Formula; Space group; Method; Density of states within about 0.2 eV of the Fermi level [states/eV per atom]
AgGa7; Fm-3m; HSE12; 0.254